| compound | symmetry | system | method | result |
|---|---|---|---|---|
| BaAg$_{2}$SnS$_{4}$ | I222, orthorhombic | - | r²SCAN | calculated least direct gap 1.31 eV |
| LaY$_{2}$Pd | Pnma, orthorhombic | - | r²SCAN | largest atomic moment 0.09 μB; magnetisation 0.09 T; size of the spin polarisation at Fermi level 28 % |
| Ba$_{2}$N | R$\bar{3}$m, rhombohedral | - | r²SCAN | density 4.49 g/cm³; energy above competing phases -17 meV/atom; cohesive energy 3.54 eV/atom; states at Fermi level 0.59 per eV per atom |
| AgIn5Se8 | P-42m | - | r²SCAN | density 5.35 g/cm³; energy above competing phases 1 meV/atom; cohesive energy 3.15 eV/atom |
| NiAs-type PdSb | - | wavelength: 633, thickness: 10 | GGA-PBEsol | yellowness b* 11; chroma C* 12; share of sunlight that a flat surface absorbs 28 %; transmittance of daylight through a film 10 nm thick 30 %; width of the hyperbolic range of photon energy 0.00 eV; contrast of the reflectance between polarisations at 633 nm 10 points |
| Ba$_{3}$Sn$_{2}$P$_{4}$ | P2$_{1}$/c, monoclinic | - | AMSET without the carriers' screening of phonons (r2SCAN's bands fitted to HSE06's, with spin-orbit coupling) | mobility of holes at 600 K by AMSET 2 cm²/(V s); peak power factor with holes at 600 K by AMSET 2.7 μW/(cm K²); Seebeck coefficient with 10¹⁹ holes per cm³ at 600 K by AMSET 480 μV/K; peak figure of merit with holes at 600 K for an assumed lattice 0.15; mobility of holes at 600 K by AMSET along the second-best axis 1 cm²/(V s); rate at which polar phonons scatter holes in the pure crystal at 600 K 326.2 per ps |
| MgZrO3 | R3c | temperature: 300 | Boltzmann equation in the hybrid HSE06 | mean lattice thermal conductivity at 300 K by the Boltzmann equation in HSE06 10.30 W/(m K); lattice thermal conductivity in its worst direction at 300 K by the Boltzmann equation in HSE06 9.89 W/(m K); ratio of the best direction's lattice thermal conductivity to the worst's at 300 K by the Boltzmann equation in HSE06 1.12; mean width of the phonons, as a share of their frequency, at 300 K by the Boltzmann equation in HSE06 1.57 %; share of the lattice thermal conductivity that is tunnelling between modes at 300 K by the Boltzmann equation in HSE06 3.72 % |
| ordered GaSb$_{0.75}$As$_{0.25}$ | I$\bar{4}$2m, tetragonal | (110) surface | r2SCAN+rVV10 | surface energy 0.7 J/m² |
| CuZn2V2O8 | P-1 | - | Boltzmann equation in the hybrid HSE06 | share of the lattice thermal conductivity that is tunnelling between modes at 300 K by the Boltzmann equation in HSE06 6.36 %; mean width of the phonons, as a share of their frequency, at 300 K by the Boltzmann equation in HSE06 2.54 % |
| chalcopyrite MgGeSb$_{2}$ | - | - | Boltzmann equation in r2SCAN+rVV10 | share of the lattice thermal conductivity that is tunnelling between modes at 300 K by the Boltzmann equation in r2SCAN 1.08 %; ratio of the best direction's lattice thermal conductivity to the worst's at 300 K by the Boltzmann equation in r2SCAN 1.01; lattice thermal conductivity in its worst direction at 300 K by the Boltzmann equation in r2SCAN 8.02 W/(m K); mean width of the phonons, as a share of their frequency, at 300 K by the Boltzmann equation in r2SCAN 0.84 %; mean lattice thermal conductivity at 300 K by the Boltzmann equation in r2SCAN 8.05 W/(m K) |
| NaGdTiO$_{4}$ | Pbcm, orthorhombic | - | r²SCAN | net moment 0.0 μB per atom |
| K$_{2}$ThS$_{3}$ | C2/m, monoclinic | - | r2SCAN+rVV10 | volume 29 Å³ per atom |